DFT results

Calculations on a surface N atom (bonded to 2 H and Si, and to Hf of the adsorbate; 0.1 Å above the adsorbate-free surface's top heavy atom) beside reacted HfI4 (split into HfI3 (on N) and I (on Si)) on amorphous Si$_{3}$N$_{4}$ (NH$_{2}$: 4.3 nm⁻², NH: 4.3 nm⁻²) (adsorbate coverage of 0.86 per nm²) with r2SCAN+rVV10 (remark: one small patch, and a learned potential made the glass; the surface is metastable, as it has a lower form; other products may be lower) yield a length of the shortest nitrogen–hydrogen bond of 1.01 Å, a max. N-H bond distance of 1.02 Å, a r(N-Si) of 1.76 Å and a N–Hf bond length to the adsorbate of 2.34 Å.